The niobium-nitrogen pair (Nb_Hf–Nᵢ) in monoclinic hafnia (charge 0, on the O site with 3 Hf at 2.04 to 2.14 Å, atom: O with 1 N at 1.47 Å, 1 Nb at 2.01 Å and 2 Hf at 2.18 to 2.68 Å, part of the defect) was studied in HSE06 ΔSCF on r2SCAN geometries (remark: such values missed their lab check), where its ΔEB(O 1s) relative to the perfect-crystal O site average equals 1.47 eV.
An O atom (bonded to 1 H at 1.01 Å, 1 Ti at 2.05 Å and 2 Hf at 2.33 to 2.34 Å; bonded to the added H; 2.2 Å into the monoclinic HfO2(010) from the electrode's outer plane) at H on O's site (2.0 Å into the monoclinic HfO2(010) from the electrode's outer plane) in a stack of m-HfO₂(010) with TiN(001) top and bottom electrodes and 7.5 additional O atoms per nm² was studied in PBEsol ΔSCF on r2SCAN geometries (remark: atoms' shifts narrowly missed their lab check; one small model of the interface; includes a wider rearrangement of the stack; atoms move off their sites), where its ΔBE (O 1s, same atom, with defect minus without) equals 1.34 eV, its contribution of initial-state effects to the oxygen 1s XPS shift compared with the same atom without the defect equals 0.61 eV and its O 1s ΔBE, final-state part (with defect minus without, same atom) equals 0.73 eV.
An O atom (neighbours Ga at 1.94 Å (which has 4 O), Zn at 1.97 Å (4 O), Zn at 2.06 Å (4 O), Zn at 2.13 Å (4 O); 2.93 Å from the defect) at an O vacancy holding one H (charge +1; as H on metal; the missing O was bonded to 1 Ga and 2 Zn; nearest metals Ga at 1.8 Å, Zn at 2.1 Å, Zn at 2.8 Å, Zn at 3.2 Å and Zn at 3.3 Å) in amorphous mixed oxide of indium, gallium and zinc in the atomic proportions 1:1:4 was studied in LAK ΔSCF on r2SCAN geometries (remark: not checked against measurements; a learned potential made the glass; without the cell's charged background, about 0.2 eV higher per unit of positive charge), where its O 1s BE shift vs. mean O BE of the defect-free film equals 0.36 eV.
Within HSE06 ΔSCF, an O atom (bonded to 2 Hf at 1.97 to 2.04 Å and 1 Zn at 2.08 Å; 2.5 Å from the defect's centre; 1.6 Å into the amorphous HfO2 from the interface) at interstitial O (charge -2; 0.7 Å into the amorphous HfO2 from the interface) in a stack of amorphous HfO2 on amorphous In3GaZn2O8 (remark: atoms' shifts narrowly missed their lab check; one small model of the interface; includes a wider rearrangement of the stack) is found to have a ΔBE (O 1s, same atom, with defect minus without) of -0.45 eV.
An O atom (neighbours Ga at 1.87 Å (which has 5 O), Ga at 1.90 Å (3 O), Ga at 1.91 Å (3 O); 2.25 Å from the defect) at an O vacancy with one H 2.8 Å away (charge -1; as H on metal; the missing O was bonded to 3 Ga; the metals nearest to the vacant site are Ga at 1.5 Å, Ga at 1.6 Å, Ga at 2.3 Å, Ga at 2.9 Å and Ga at 3.1 Å) in amorphous ternary oxide containing gallium and zinc in a mole ratio of 5 to 1 was studied in HSE06 ΔSCF on r2SCAN geometries (remark: not checked against measurements; a learned potential made the glass; metals trap two of the electrons; without the cell's charged background, about 0.2 eV higher per unit of positive charge), where its O 1s BE shift vs. mean O BE of the defect-free film equals -0.69 eV.
An O atom (of a hydroxyl; neighbours In at 2.26 Å (which has 6 O), In at 2.37 Å (6 O), In at 2.39 Å (5 O); H at 0.973 Å; 0.97 Å from the defect) at interstitial H (charge -1; as a hydroxyl; nearest metals Zn at 2.6 Å, In at 2.7 Å, Ga at 2.8 Å, In at 2.9 Å and In at 2.9 Å) in amorphous mixed oxide of indium, gallium and zinc in the atomic proportions 5:1:6 was studied in r2SCAN ΔSCF (remark: a learned potential made the glass; it may ionize in a larger cell; metals trap two of the electrons, and in HSE06 such forms are almost never as stable as charge +1; without the cell's charged background, about 0.2 eV higher per unit of positive charge), where its O 1s BE shift vs. mean O BE of the defect-free film equals 0.84 eV.
An O atom (neighbours Ga at 1.85 Å (which has 4 O), Zn at 1.87 Å (3 O), Zn at 1.96 Å (4 O); 2.86 Å from the defect) at an O vacancy holding one H (charge +1; as H on metal; the missing O was bonded to 2 Ga and 1 Zn; nearest metals Ga at 2.1 Å, Zn at 2.4 Å, Ga at 2.5 Å, Ga at 2.6 Å and Zn at 3.2 Å) in amorphous ternary oxide containing gallium and zinc in a mole ratio of 2 to 1 was studied in LAK ΔSCF on r2SCAN geometries (remark: not checked against measurements; a learned potential made the glass; without the cell's charged background, about 0.2 eV higher per unit of positive charge), where its O 1s BE shift vs. mean O BE of the defect-free film equals 0.05 eV.
Within PBEsol ΔSCF on HSE06 geometries, an O atom (bonded to 1 Si at 1.61 Å and 1 Zr at 1.97 Å with an angle of 125°; 5.1 Å from the defect's centre; 2.2 Å into the amorphous SiO2 from the SiO2/Hf0.5Zr0.5O2 interface nearest the channel's lower face) at interstitial H (charge -1; 1.8 Å into the amorphous SiO2 from the SiO2/Hf0.5Zr0.5O2 interface nearest the channel's lower face) in a stack of Hf0.5Zr0.5O2/SiO2 on Si(001) (remark: atoms' shifts narrowly missed their lab check; one small model of the interface) is found to have an O 1s XPS chemical shift from the mean line inside the amorphous SiO₂ on the top face of the channel in the defect-free stack of -1.76 eV, an O 1s shift, initial-state part, relative to the mean line inside the defect-free amorphous SiO₂ on the upper face of the channel of -1.04 eV and a screening contribution to the O 1s CLS vs. the mean line in defect-free amorphous SiO₂ on the upper face of the channel of -0.72 eV.
An O atom (bonded to 1 H at 0.98 Å, 2 In at 2.11 to 2.26 Å and 1 Zn at 2.18 Å; bonded to the added H; 6.2 Å into the amorphous In3GaZn2O8 from the interface) at an O vacancy with added 2 H (charge +4; 6.8 Å into the amorphous In3GaZn2O8 from the interface) in a stack of amorphous Al2O3 on amorphous In3GaZn2O8 was studied in HSE06 ΔSCF (remark: atoms' shifts narrowly missed their lab check; one small model of the interface; includes a wider rearrangement of the stack; an unsure alignment; the passivant doesn't stay bonded at the defect; the defect has rebonded away from its first site), where its O 1s binding energy shift relative to the average inside the defect-free amorphous In₃GaZn₂O₈ equals 2.34 eV.
Within HSE06 ΔSCF on r2SCAN geometries, an O atom (of a hydroxyl; neighbours Ga at 1.88 Å (which has 5 O), In at 2.16 Å (6 O), In at 2.63 Å (6 O); H at 0.991 Å; 0.99 Å from the defect) at interstitial H (charge -1; as a hydroxyl; nearest metals Ga at 2.3 Å, Ga at 2.4 Å, In at 2.8 Å, In at 3.0 Å and In at 3.1 Å) in amorphous ternary oxide containing indium and gallium in a mole ratio of 3 to 1 (remark: a learned potential made the glass; it may ionize in a larger cell; metals trap two of the electrons, and in HSE06 such forms are almost never as stable as charge +1; without the cell's charged background, about 0.2 eV higher per unit of positive charge) is found to have an O 1s BE shift vs. mean O BE of the defect-free film of 0.99 eV.
Within HSE06 ΔSCF, an O atom (bonded to 3 Ga at 1.86 to 2.05 Å; 2.1 Å from the defect's centre; 1.6 Å into the β-Ga2O3 from the interface) at an O vacancy (charge +2; 3.1 Å into the β-Ga2O3 from the interface) in a stack of a-Al₂O₃/(2̄01) β-Ga₂O₃ heterostructure (remark: atoms' shifts narrowly missed their lab check; one small model of the interface; the glass has partly ordered) is found to have an O 1s binding-energy shift (ΔEB) with respect to the average line in the β-Ga₂O₃ without the defect of 0.75 eV.
An O atom (in C6H14O2Ti; bonded to C and Ti; one of 2 alike) of the adsorbed product of the step O-H* + O-Ti(OiPr)3* → (O)2Ti(OiPr)2* + iPrOH (earlier: Ti(OiPr)4 binds at O-H and loses OiPr as iPrOH) on amorphous InGaZnO₄ with 6.9 OH groups/nm² (θ = 0.86 nm⁻²) was studied in r2SCAN ΔSCF on r2SCAN+rVV10 geometries (remark: not checked against measurements; one small patch, and a learned potential made the glass; the surface is metastable, as it has a lower form; the product may have lower forms), where its ΔEB O 1s vs. gas-phase Ti(OiPr)4 O bonded to C and Ti equals -0.53 eV, its initial-state part of the O 1s shift (relative to O bonded to C and Ti in gaseous Ti(OiPr)4) equals 0.18 eV and its final-state (screening) part of the O 1s shift (relative to O bonded to C and Ti in gaseous Ti(OiPr)4) equals -0.71 eV.
An O atom (of a hydroxyl; neighbours In at 2.07 Å (which has 6 O), In at 2.17 Å (5 O); H at 0.979 Å; 0.98 Å from the defect) at interstitial H (charge +1; as a hydroxyl; nearest metals In at 2.5 Å, In at 2.5 Å, In at 2.7 Å, Zn at 3.0 Å and In at 3.3 Å) in amorphous mixed oxide of indium, gallium and zinc in the atomic proportions 2:1:2 was studied in HSE06 ΔSCF on r2SCAN geometries (remark: a learned potential made the glass; without the cell's charged background, about 0.2 eV higher per unit of positive charge), where its O 1s BE shift vs. mean O BE of the defect-free film equals 1.08 eV.
Within r2SCAN ΔSCF, the yttrium-yttrium pair (YZr–YZr) in HZO (Pc) (polar orthorhombic phase, Hf and Zr in alternate (001) planes, charge 0, atom: O with 1 Hf at 1.99 Å and 2 Y at 2.11 to 2.21 Å, 2.1 Å from the defect) (remark: such values missed their lab check) is found to have an O 1s core-level shift relative to the same site in the perfect crystal of -0.72 eV, a ΔEB(O 1s) relative to the perfect-crystal O site average of -0.94 eV, an O 1s BE shift due to initial-state effects, relative to the same lattice site in the pristine bulk of -0.88 eV and a ΔEB(O 1s) due to final-state effects (vs. the same site in the pristine host) of 0.16 eV.
An O atom (bonded to 2 Si at 1.62 Å with an angle of 138°; 3.3 Å from the defect's centre; 0.3 Å into the amorphous HfO2 from the SiO2/HfO2 interface nearest the channel's lower face) at interstitial H (charge +1; 1.2 Å into the amorphous HfO2 from the SiO2/HfO2 interface nearest the channel's lower face) in a stack of HfO₂ on SiO₂/Si(110) was studied in r2SCAN ΔSCF on HSE06 geometries (remark: atoms' shifts narrowly missed their lab check; one small model of the interface), where its ΔBE (O 1s, same atom, with defect minus without) equals 0.33 eV.
Within LAK ΔSCF on r2SCAN geometries, an O atom (of a hydroxyl; neighbours In at 2.16 Å (which has 6 O), In at 2.22 Å (5 O), In at 2.46 Å (6 O); H at 0.970 Å; 0.97 Å from the defect) at interstitial H (charge +1; as a hydroxyl; nearest metals In at 2.5 Å, In at 2.6 Å, In at 2.6 Å, In at 2.8 Å and In at 3.1 Å) in amorphous mixed oxide of indium, gallium and zinc in the atomic proportions 10:1:1 (remark: a learned potential made the glass; includes a lasting rearrangement of the glass; without the cell's charged background, about 0.2 eV higher per unit of positive charge) is found to have an O 1s BE shift vs. mean O BE of the defect-free film of 1.74 eV.
An O atom (of a hydroxyl; neighbours Ga at 1.88 Å (which has 4 O), Ga at 1.95 Å (5 O); H at 1.011 Å; 1.01 Å from the defect) at interstitial H (charge +1; as a hydroxyl; nearest metals Ga at 2.3 Å, Ga at 2.5 Å, Ga at 2.5 Å, Ga at 2.9 Å and Zn at 3.0 Å) in amorphous mixed oxide of indium, gallium and zinc in the atomic proportions 2:3:1 was studied in LAK ΔSCF on r2SCAN geometries (remark: a learned potential made the glass; includes a lasting rearrangement of the glass; without the cell's charged background, about 0.2 eV higher per unit of positive charge), where its O 1s BE shift vs. mean O BE of the defect-free film equals 1.27 eV.
The strontium-tantalum pair (SrZr–TaZr) in monoclinic zirconium dioxide (charge -1, atom: O with 1 Ta at 1.95 Å, 1 Zr at 2.00 Å and 1 Sr at 2.29 Å, 2.0 Å from the defect) was studied in HSE06 ΔSCF on r2SCAN geometries (remark: such values missed their lab check), where its O 1s core-level shift relative to the same site in the perfect crystal equals -0.17 eV and its ΔEB(O 1s) relative to the perfect-crystal O site average equals -0.42 eV.
Within HSE06 ΔSCF on r2SCAN geometries, an O atom (neighbours Zn at 1.94 Å (which has 4 O), Zn at 1.99 Å (4 O), In at 2.11 Å (5 O), In at 2.30 Å (5 O); 2.43 Å from the defect) at an O vacancy holding one H (charge +1; as H on metal; the missing O was bonded to 2 In and 2 Zn; nearest metals Zn at 2.0 Å, In at 2.2 Å, Zn at 2.3 Å, In at 2.4 Å and In at 2.8 Å) in amorphous ternary oxide containing indium and zinc in a mole ratio of 1 to 5 (remark: not checked against measurements; a learned potential made the glass; without the cell's charged background, about 0.2 eV higher per unit of positive charge) is found to have an O 1s BE shift vs. mean O BE of the defect-free film of 0.36 eV.
An O atom (bonded to 3 Hf at 1.97 to 2.23 Å; 3.8 Å from the defect's centre; 4.2 Å into the amorphous HfO2 from the interface) at an O vacancy with added F (charge +1; 1.0 Å into the amorphous HfO2 from the interface) in a stack of amorphous HfO2 on monolayer MoS2 was studied in HSE06 ΔSCF on HSE06+D3(BJ) geometries (remark: atoms' shifts narrowly missed their lab check; one small model of the interface), where its ΔBE (O 1s, same atom, with defect minus without) equals 0.46 eV.
An O atom (bonded to 2 Ge at 1.74 to 1.77 Å with an angle of 128°; 3.2 Å from the defect's centre; 0.6 Å into the amorphous GeO2 from the interface) at a Ge dangling bond (backed by three Ge) with added F (charge 0; 0.7 Å into the Ge from the interface) in a stack of nitrided GeO2 on Ge(001) was studied in HSE06 ΔSCF (remark: atoms' shifts narrowly missed their lab check; one small model of the interface), where its ΔBE (O 1s, same atom, with defect minus without) equals -0.14 eV.
A hydroxyl's O at interstitial H (charge -1; with two electrons trapped on metals) in amorphous ternary oxide containing indium and gallium in a mole ratio of 1 to 5 was studied in HSE06 ΔSCF on r2SCAN geometries (remark: a learned potential made the glass; without the cell's charged background, about 0.2 eV higher per unit of positive charge; some sites may ionize in a larger cell; some sites aren't minima in HSE06; most sites include a lasting rearrangement of the glass; most sites are probably less stable than at charge +1), where its ΔEB(O 1s) relative to the O average in the defect-free film (mean of 33 sites) equals 0.82 eV, its O 1s core-level binding energy shift relative to the O average in the defect-free film (minimum over 33 sites) equals 0.14 eV, its O 1s core-level shift (CLS) from the mean O 1s BE of the defect-free film, maximum across 33 sites equals 1.97 eV, its average O 1s binding energy shift of the 11 O atoms coordinated by 2 Ga, with respect to the O average in the defect-free film equals 0.96 eV, its average O 1s binding energy shift of the 4 O atoms coordinated by 3 Ga, with respect to the O average in the defect-free film equals 1.16 eV and its chemical shift of the O 1s binding energy with respect to its average in the defect-free film, averaged over the 12 O atoms bound to 1 In and 1 Ga equals 0.61 eV.
An O atom (in C9H21O3Ti; bonded to C and Ti; one of 3 alike) of the adsorbed product of the step N-H* + Ti(OiPr)4 → N-Ti(OiPr)3* + iPrOH on β-Si3N4(0001) with 6.0 NH2 and 6.0 NH per nm² (coverage 0.67 per nm²) was studied in r2SCAN ΔSCF on r2SCAN+rVV10 geometries (remark: not checked against measurements; the product may have lower forms), where its ΔEB O 1s vs. gas-phase Ti(OiPr)4 O bonded to C and Ti equals -0.90 eV and its initial-state part of the O 1s shift (relative to O bonded to C and Ti in gaseous Ti(OiPr)4) equals -0.09 eV.
Within RPBE ΔSCF on r2SCAN+rVV10 geometries, an O atom (in C6H5CoO; bonded to C, and to Cu of the surface) of the adsorbed product of the step CoCp(CO)2 → Co(C5H5)(CO)* + CO* on clean Cu(100) (θ = 0.99 nm⁻²) (remark: not checked against measurements; the product may have lower forms) is found to have an EB(O 1s) plus adsorbate-free surface work function, minus EB of O bonded to C in gaseous CoCp(CO)2 of -3.06 eV.
An O atom (of a hydroxyl; neighbours Ga at 1.92 Å (which has 4 O), In at 2.14 Å (5 O); H at 1.007 Å; 1.01 Å from the defect) at interstitial H (charge -1; as a hydroxyl; nearest metals Ga at 2.3 Å, Ga at 2.5 Å, In at 2.5 Å, In at 3.2 Å and In at 3.2 Å) in amorphous ternary oxide containing indium and gallium in a mole ratio of 1 to 1 was studied in LAK ΔSCF on r2SCAN geometries (remark: a learned potential made the glass; metals trap two of the electrons, and in HSE06 such forms are almost never as stable as charge +1; includes a lasting rearrangement of the glass; without the cell's charged background, about 0.2 eV higher per unit of positive charge), where its O 1s BE shift vs. mean O BE of the defect-free film equals 0.94 eV.
A surface O atom (bonded to 2 H and 2 La; donating 2 H bonds to O; 0.3 Å above the adsorbate-free surface's top heavy atom) beside reacted HBr (split into Br (on La) and H (on O)) on hydroxylated hexagonal La2O3(0001), with 10.0 OH per nm² (coverage 0.83 per nm²) was studied in HSE06 ΔSCF on r2SCAN+rVV10 geometries (remark: its lab check passed, but had no case like this; one of several forms of this termination; the surface is metastable, as it has a lower form; the substrate's O line converged slowly; other products may be lower; a little less sure, as it converged slowly), where its ΔEB(O 1s) relative to the substrate line equals 4.19 eV.
An O atom (neighbours Ga at 1.86 Å (which has 4 O), Ga at 1.91 Å (3 O), Zn at 1.99 Å (4 O); 2.02 Å from the defect) at an O vacancy (charge 0; the missing O was bonded to 1 Ga and 3 Zn; nearest metals Ga at 1.4 Å, Zn at 2.0 Å, Zn at 2.4 Å, Zn at 2.5 Å and Ga at 3.4 Å) in amorphous ternary oxide containing gallium and zinc in a mole ratio of 1 to 2 was studied in HSE06 ΔSCF on r2SCAN geometries (remark: not checked against measurements; a learned potential made the glass; includes a lasting rearrangement of the glass), where its O 1s BE shift vs. mean O BE of the defect-free film equals -0.38 eV.
An O atom (of a hydroxyl; neighbours In at 2.11 Å (which has 5 O), Ga at 2.15 Å (5 O), In at 2.33 Å (6 O); H at 0.982 Å; 0.98 Å from the defect) at interstitial H (charge -1; as a hydroxyl; nearest metals Ga at 2.4 Å, Ga at 2.5 Å, In at 2.6 Å, In at 2.9 Å and Ga at 3.3 Å) in amorphous mixed oxide of indium, gallium and zinc in the atomic proportions 3:2:1 was studied in HSE06 ΔSCF on r2SCAN geometries (remark: a learned potential made the glass; metals trap two of the electrons, and in HSE06 such forms are almost never as stable as charge +1; without the cell's charged background, about 0.2 eV higher per unit of positive charge), where its O 1s BE shift vs. mean O BE of the defect-free film equals 1.47 eV.
Within r2SCAN ΔSCF on HSE06 geometries, an O atom (bonded to 2 Si at 1.62 to 1.66 Å with an angle of 135°; 3.5 Å from the defect's centre; 0.5 Å into the amorphous SiO2 from the interface) at a Si dangling bond (backed by three Si, a centre of the Pb family) (charge -1; 0.7 Å into the Si from the interface) in a stack of SiO₂ on (111) silicon (remark: atoms' shifts narrowly missed their lab check; one small model of the interface) is found to have a ΔBE (O 1s, same atom, with defect minus without) of -0.47 eV.
Within HSE06 ΔSCF on r2SCAN geometries, the antimony-oxygen pair (Sb_Si–Oᵢ) in zinc-blende GeSi (an ordered alloy, charge -1, atom: O with 2 Si at 1.75 to 1.76 Å, part of the defect) (remark: such values missed their lab check; one k-point can split like atoms by about 0.3 eV) is found to have an O 1s binding energy minus that of interstitial oxygen in charge state 0 of -1.03 eV.
An O atom (bonded to 2 Si at 1.64 to 1.66 Å with an angle of 123°; 2.8 Å from the defect's centre; 3.2 Å into the amorphous SiO2 from the electrode's outer plane) at N on O's site (1.5 Å outside the electrode's outer plane) in a stack of amorphous SiO₂ sandwiched between Mo(110) electrodes with 1.8 additional O atoms/nm² was studied in PBEsol ΔSCF on r2SCAN geometries (remark: atoms' shifts narrowly missed their lab check; one small model of the interface; the stack has a lower, rebuilt form), where its ΔBE (O 1s, same atom, with defect minus without) equals -0.28 eV, its contribution of initial-state effects to the oxygen 1s XPS shift compared with the same atom without the defect equals -0.17 eV and its O 1s ΔBE, final-state part (with defect minus without, same atom) equals -0.11 eV.
Within PBEsol ΔSCF on r2SCAN geometries, a hafnium-for-germanium substitution (HfGe) in alpha-quartz germania (charge 0, atom: O with 1 Ge at 1.73 Å and 1 Hf at 1.94 Å, 1.9 Å from the defect) (remark: such values missed their lab check) is found to have a ΔEB(O 1s) relative to the perfect crystal of -0.64 eV.